Calculated properties

At the r2SCAN+rVV10 level, a surface Cu atom (bonded to 9 Cu, and to Br of the adsorbate; level with the adsorbate-free surface's top heavy atom; one of 4 alike) beside intact adsorbed ZrBr4 on bare Cu(111) (coverage 1.14 per nm²) shows a shortest Cu–Cu bond length of 2.50 angstrom, a maximum bond distance r_max(Cu–Cu) of 2.57 angstrom and a surface–adsorbate Cu–Br bond length of 2.79 angstrom. At the HSE06 hybrid DFT level, a zinc dopant on a cerium site (Zn_{Ce}) in ceria (CeO2) (Fm-3m) (remark: r2SCAN misplaces the host's 4f levels; a charge may not be stable; the host's gap may be too narrow) shows a transition level ε(4+/3+) measured from the VBM of 1.03 eV, a transition level ε(4+/3+) measured down from the CBM of 2.60 eV, a transition level ε(3+/2+) measured from the VBM of 1.25 eV, a transition level ε(3+/2+) measured down from the CBM of 2.38 eV, a transition level ε(2+/+) measured from the VBM of 1.31 eV and a transition level ε(2+/+) measured down from the CBM of 2.32 eV. According to optB88-vdW//r2SCAN+rVV10, the reaction MoCl5 → MoCl4* + Cl* at a full inhibitor layer of trichloro(propyl)silane (bound by Si(nPr)Cl3 → SiC3H7* + 3 Cl*; 1.3 per nm²), less one molecule per cell, on pristine W(110) (surface cell area 1.48 nm²) (remark: not checked against measurements; other bonds change too; the inhibitors move aside, over an unknown barrier) has a ΔE, separated reactants → adsorbed products of -6.62 eV. According to r2SCAN ΔSCF on HSE06 geometries, an O atom (bonded to 1 Al at 1.74 Å and 2 In at 2.00 to 2.14 Å; 2.2 Å into the amorphous In3GaZn2O8 from the interface) in a stack of a-Al2O3/a-In3GaZn2O8 stack (remark: atoms' shifts narrowly missed their lab check; one small model of the interface) has an O 1s binding energy shift relative to the average inside the amorphous In3GaZn2O8 of -0.27 eV. According to r2SCAN meta-GGA, an O atom (bonded to 2 In and 2 Ga; 3.61 Å from the defect) at an O vacancy holding one H (charge -1; as H on metal; the missing O was bonded to 3 In and 1 Ga; nearest metals In at 1.6 Å, In at 1.8 Å, In at 2.2 Å, Zn at 3.5 Å and Ga at 3.6 Å) in amorphous-phase InGaZnO4 (remark: such values missed their lab check; a learned potential made the glass; metals trap two of the electrons, and in HSE06 such forms are almost never as stable as charge +1; the sign means little, as η is near 1) has a ¹⁷O quadrupolar coupling constant C_Q of 1.34 MHz and a quadrupole asymmetry parameter η of 0.93. According to r2SCAN-D4//ωB97X-D3(BJ), the gas-phase EI fragmentation AsOCl3 + e⁻ → [AsOCl2]⁺ + Cl + 2e⁻ (remark: not checked against measurements) has a thermochemical threshold at 0 K of 12.41 eV. According to r2SCAN+rVV10, wurtzite AlN with Si on 6.25% of the cation sites and compensating vacancies on 2.08% of the cation sites ((0001) film at -1% biaxial strain, one quasi-random Al44Si3N48 cell) has an ECN(Al) of 4.0, a mean bond length around Al of 1.876 angstrom, an ECN(Si) of 3.9, a mean bond length around Si of 1.756 angstrom, an ECN(N) of 3.9 and a mean bond length around N of 1.866 angstrom. According to rev-vdW-DF2//r2SCAN+rVV10, the etch step (*Si)2(*SiF)SiF + HF(g) → (*Si)2SiF2 + *SiHF (HF breaking the Si-Si dimer bond; doped with P; P in place of a subsurface Si, two bonds from the site) on dimerized Si(100)-(2×1) with one terminal Si-F bond per dimer atom (cell area 1.18 nm²) (remark: r2SCAN+rVV10 missed its lab check on barriers; a state is metallic, and so sensitive to the k-mesh; for very heavy doping, and the dopant's effect is uncertain by about 0.1 eV) has an energy barrier from the adsorbed reactants to the transition state of 1.44 eV, a saddle-point energy relative to the separated-reactant asymptote of 1.09 eV and a reverse barrier of 2.43 eV. According to optB88-vdW//rev-vdW-DF2, bond cleavage in cyclo[C(CCO)CCHCHCH]* yielding cyclo[C(C)CCHCHCH]* and CO* on the Rh(211) slab (remark: the same calculation in rev-vdW-DF2 missed its lab check) has an energy barrier for the surface reaction from the adsorbed initial state of 0.41 eV. At the B3LYP-D4/C-PCM level, the second intermediate in the aqueous cleavage of the Ge-O bond of Ge(OH)3-OGe(OH)3 (a cluster model of GeO2) by two HF (3 further explicit waters, etchant at 1 mol/L, its parts already together, associative path; at this point: adduct) shows a length of the Ge–O bond to the leaving group of 1.963 angstrom, a Ge–F bond distance (new bond) of 1.843 angstrom and an angle between the newly bound group and the leaving group at the reaction center of 179 degrees. According to r2SCAN-D4//ωB97X-D3(BJ), the gas-phase reaction RuCp2 + C6H5OH → Ru(OC6H5)Cp + CpH (second reactant: a molecular model of a phenolic hydroxyl; surface modeled: an oxidised carbon mask, or a resist) (remark: not checked against measurements; the new group bends back onto the metal, which a surface may not allow) has a reaction enthalpy ΔHr (298 K) of 213.2 kJ/mol. At the ωB97M-V/SMD//B3LYP-D4 with 12 explicit outer waters level, the aqueous equilibrium [Ni(H2O)6]²⁺ + C4H5NO4²⁻ ⇌ [Ni(C4H5NO4)(H2O)3] + 3 H2O (ligand, in any protonation state: iminodiacetate) (remark: this method missed its lab check; the method's mean absolute error on like measurements is 1.8 log units; a structure keeps a stray imaginary mode) shows a lg K for complex formation at 25 °C of 13.3 and a standard reaction free energy ΔG° at 25 °C of -76.1 kJ/mol.